Calculated properties

revPBE predicts that BaAl2HfO6 [P4/mmm] (external pressure of 5 GPa) (remark: doubtful) has a direction-averaged hole mass mh (harmonic mean) of 1.814 m₀.
PW91 predicts that ordered In0.5Ga0.5N [P3m1] (shear strain of +2.4% between the [0001] and [1-100] directions) has a direction-averaged hole mass mh (harmonic mean) of 0.166 m₀.
PBEsol predicts that Cs2CdPbBr6 [Fm-3m] (-2% biaxial strain in the (001) plane) has a direction-averaged hole mass mh (harmonic mean) of 0.454 m₀, an E_strain of 5.693 meV atom⁻¹ and an average in-plane stress (tensile positive) of -1.287 GPa.
r2SCAN gives Mg2GeO4 [P-3m1] (ε_[11-20] = +1.6%, uniaxial) (remark: doubtful) a direction-averaged hole mass mh (harmonic mean) of 7.089 m₀.
revPBE+D3 gives BaAl2B2O7 [R32] (under biaxial strain of +3% in the (0001) plane, other dimensions fixed) (remark: doubtful) a direction-averaged hole mass mh (harmonic mean) of 4.913 m₀.
PBEsol predicts that NaAlTe2 [I4/mcm] ((001) biaxial strain, ε = -1%) (remark: doubtful) has a direction-averaged hole mass mh (harmonic mean) of 0.462 m₀.
r²SCAN+D4 predicts that alpha-Bi2SeO5 has a direction-averaged hole mass mh (harmonic mean) of 1.859 m₀.
LDA predicts that TaNb2VO10 [Pm] has a direction-averaged hole mass mh (harmonic mean) of 2.172 m₀.
LDA predicts that HfSiC2 [P3m1] (remark: doubtful) has a direction-averaged hole mass mh (harmonic mean) of 1.300 m₀.
r2SCAN predicts that lithium niobite (LiNbO2) (under biaxial strain of +3% in the (0001) plane, other dimensions fixed) has a direction-averaged hole mass mh (harmonic mean) of 0.605 m₀, an E_strain of 28.46 meV atom⁻¹ and an average in-plane stress (tensile positive) of 15.43 GPa.
PBEsol predicts that a sheet of ordered InTe0.25Se0.25S0.5 (ΔL/L0 = +2% along the in-plane direction orthogonal to a shortest lattice vector, other dimensions clamped) has a direction-averaged hole mass mh (harmonic mean) of 3.064 m₀.
PBEsol predicts that ScIn4GaN6 [C2/m] ((001) biaxial strain, ε = -1.6%) (remark: doubtful) has a direction-averaged hole mass mh (harmonic mean) of 0.499 m₀.
GFN1-xTB (tight binding) gives ordered WS1.25Se0.75 [P3m1] ((0001) biaxial strain, ε = -3%) (remark: doubtful) a direction-averaged hole mass mh (harmonic mean) of 1.290 m₀.
PBE+D3(BJ) predicts that HgZnSiSe2S2 [P-4] (under biaxial strain of +3% in the (110) plane, other dimensions fixed) has a direction-averaged hole mass mh (harmonic mean) of 0.633 m₀.
rev-vdW-DF2 predicts that ordered GeS0.25Se0.5Te0.25 [Pm] (shear strain of +1.12% between the [100] and [010] directions) has a direction-averaged hole mass mh (harmonic mean) of 0.527 m₀, an E_strain of 0.400 meV atom⁻¹ and a shearing stress (τ) of 0.479 GPa.
vdW-DF-C09 gives anticotunnite Li2S a direction-averaged hole mass mh (harmonic mean) of 0.723 m₀.